formula & symmetry & system & method & remark & result \\
\hline
Ga$_2$AlP$_3$ & P3m1 & - & G0W0 with the Wannier-Mott model (from r²SCAN) & estimated for the indirect exciton, with the direct one at 2.99 eV, and with the binding by the Wannier-Mott model & calculated optical gap by G0W0 and the Bethe-Salpeter equation 2.47 eV \\
Cu$_{11}$CoIn$_4$S$_{16}$ & P$\bar{4}$ & - & r²SCAN+rVV10 & - & bulk modulus 85 GPa \\
ordered Sn$_{0.125}$Ge$_{0.25}$Si$_{0.625}$ & R$\bar{3}$m & - & r2SCAN & - & density 3.73 g/cm³; energy above competing phases 77 meV/atom; cohesive energy 4.22 eV/atom \\
monoclinic InGaO$_3$ & C2/m & - & r2SCAN & - & energy of formation -2.0 eV/atom \\
Mg$_4$CuAg$_3$Sb$_4$ & I$\bar{4}$m2 & - & r²SCANh & - & calculated band gap 0.4 eV \\
MgSi$_8$C$_8$ & R$\bar{3}$m & - & HSE06 & - & calculated band gap 2.1 eV \\
Rb4Ga4Ge19 & P-43n & temperature: 300 & r2SCAN & - & lattice thermal conductivity along c at 300 K by the Boltzmann equation in r2SCAN 4.28 W/(m K) \\
Cs$_2$KNi$_3$RhTe$_6$ & R$\bar{3}$m & - & r²SCAN+rVV10 & - & energy of formation -0.6 eV/atom \\
CuPtO$_2$ & I$\bar{4}$m2 & temperature: 300, grain: 50 & r²SCAN+U & without scattering by spins & mean lattice thermal conductivity with one isotope of each element at 300 K by the Boltzmann equation in r2SCAN+U 23.31 W/(m K) \\
Sn$_5$VO$_3$ & P2$_1$ & - & r2SCAN & - & volume 24 Å³/atom \\
InGaN2 & Pmc21 & - & r²SCAN+rVV10 & - & energy of formation -0.4 eV/atom \\
La$_6$CuSb$_2$ & Imm2 & spin polarisation off & r2SCAN & - & energy of formation -0.7 eV/atom \\
ordered Bi$_6$W$_{0.5}$Mo$_{1.5}$TeO$_{18}$ & P1 & - & PBEsol, an upper bound & - & depth of the polar well 10.8 meV per atom; barrier to reversing the polarisation 10.8 meV per atom \\
LuScSbTe & Pmma & spin-orbit: if heavy & the Boltzmann equation for a metal (on r²SCAN's electron-phonon coupling, with PBEsol's spin-orbit correction) & - & phonon-limited resistivity at 300 K in r2SCAN, with any correction for spin-orbit coupling 26.35 μΩ cm; phonon-limited resistivity at 300 K along the best direction in r2SCAN, with any correction for spin-orbit coupling 18.99 μΩ cm; ratio of the highest to the lowest resistivity by direction in r2SCAN, with any correction for spin-orbit coupling 1.88; mean free path of electrons at 300 K in r2SCAN, with any correction for spin-orbit coupling 9.8 nm; Drude lifetime of the electrons at 300 K in r2SCAN, with any correction for spin-orbit coupling 18.7 fs; resistivity at 300 K of a square wire 8 nm wide in r2SCAN, with any correction for spin-orbit coupling 34.5 μΩ cm \\
Pd19Pt2Au6O30 & C2/m & (100) surface & r2SCAN & - & surface energy 0.1 J/m2 \\
NF$_3$ & P6$_3$mc & - & r²SCAN+rVV10 & - & energy above competing phases -488 meV/atom \\
ScZr$_2$N$_2$ & Immm & - & r2SCAN & - & density 5.84 g/cm³; energy above competing phases 106 meV/atom; cohesive energy 6.59 eV/atom; states at Fermi level 0.57 per eV per atom \\
Li4MgGa2 & R-3m & - & r2SCAN & - & bulk modulus 32 GPa \\
MnFe$_3$Ga & P2$_1$/m & (010) surface plane & r2SCAN & - & work function 4.6 eV \\
Os4BeB7 & P63mc & no spin & r2SCAN & - & energy of formation -0.2 eV/atom \\
Si$_9$As$_7$ & P2/m & temperature: 300 & Boltzmann equation in PET-MAD, on a structure that the potential relaxed and DFT didn't & - & mean lattice thermal conductivity at 300 K by the Boltzmann equation in a learned potential 19.06 W/(m K); lattice thermal conductivity in its best direction at 300 K by the Boltzmann equation in a learned potential 40.31 W/(m K); lattice thermal conductivity in its worst direction at 300 K by the Boltzmann equation in a learned potential 1.06 W/(m K); ratio of the best direction's lattice thermal conductivity to the worst's at 300 K by the Boltzmann equation in a learned potential 38.09; mean lattice thermal conductivity with one isotope of each element at 300 K by the Boltzmann equation in a learned potential 19.18 W/(m K); mean width of the phonons, as a share of their frequency, at 300 K by the Boltzmann equation in a learned potential 0.44 % \\
ordered Mg$_{0.5}$Cd$_{0.5}$I$_2$ & I$\bar{4}$ & temperature: 300 & PET-OMat, anharmonic (SCPH), on a structure that the potential relaxed and DFT didn't & - & anharmonicity σ, without zero-point motion, at 300 K by SCPH in a learned potential 0.35 \\
In$_3$S$_2$ & C2/m & temperature: 900, bands: hse06, carriers: holes, doping: 19 & phonons at Γ and the response to a field (r²SCAN) & - & static permittivity, as AMSET was given it 21.5; polar phonon's effective energy 18 meV \\
4H-BaSrMn$_2$O$_6$ & - & - & r²SCAN+U & - & highest vibration at Γ, without the longitudinal shift 771 cm⁻¹; share of the strongest infrared line in the strength of all 35 %; strength of the strongest infrared line 4120 km/mol per formula unit; strength per volume of all the infrared lines 97.36 km/mol per Å³; frequency of the strongest infrared line 535 cm⁻¹ \\
Ta$_3$Al$_2$ & Cmmm & compare: mixture & LDA & - & volume in LDA 16.28 Å³ per atom; formation energy in LDA -0.223 eV per atom \\
ordered SnSe$_{0.5}$S$_{0.5}$ & R3m & - & HSE06 & - & energy of formation -0.4 eV/atom \\
Mg$_{10}$N & P$\bar{3}$m1 & - & r2SCAN & - & phonon-limited resistivity at 300 K 9 μΩ cm \\
TiNbTe & P4/nmm & - & r²SCAN+rVV10 & - & density 6.95 g/cm³; cohesive energy 5.22 eV/atom; states at Fermi level 0.782 per eV per atom \\
Si$_{16}$C$_{15}$N & I$\bar{4}$3m & - & r2SCAN & - & width of the clear window above the lowest plasmon 1.77 eV; width of the hyperbolic range of photon energy 0.00 eV; chroma C* 9; lightness L* 45; redness a* -1; yellowness b* -9 \\
ordered TlInSe$_{0.5}$S$_{1.5}$ & R$\bar{3}$m & temperature: 300 & Boltzmann equation in PET-MAD, on a structure that the potential relaxed and DFT didn't & - & mean width of the phonons, as a share of their frequency, at 300 K by the Boltzmann equation in a learned potential 10.51 % \\
Zn2In2RhVO9 & Cmcm & - & r2SCAN & - & net moment 0.0 μB/atom \\
WCoB & Pnma & - & PBEsol & - & shear modulus 210 GPa; Young's modulus 527 GPa \\